DFT results

adsorbate-free Cu(111), intact adsorbed ScCp3, coverage 1.14 per nm² by r²SCAN on r²SCAN+rVV10 geometries (remark: partly dissociated, with a bond stretched by over 18%) → work function with the adsorbate present 3.31 eV